tetragonal (P42/nmc) ZrO2 with Ge on 3.12% of the cation sites and Ce on 3.12% of the cation sites, stress-free, one quasi-random Zr30GeCeO64 cell
functional: r²SCAN+rVV10
average effective coordination number of O: 3.2
average first-shell bond length of O: 2.135 angstrom

ZnO:Li,Y (8.33 and 8.33 cat%, respectively), layered hexagonal structure with the layers fixed flat, stress-free, one quasi-random Zn40Li4Y4O48 cell
functional: r²SCAN+rVV10
average effective coordination number of O: 4.2
average first-shell bond length of O: 2.033 angstrom

polar orthorhombic (Pca21) Hf0.5Zr0.5O2 with Ba on 3.12% of the cation sites and compensating vacancies on 1.56% of the O sites, clamped to the polar phase's (111) plane at -2% biaxial strain, in its own lowest orientation, one quasi-random Zr16Hf15BaO63 cell
functional: r²SCAN+rVV10
average effective coordination number of O: 3.3
average first-shell bond length of O: 2.123 angstrom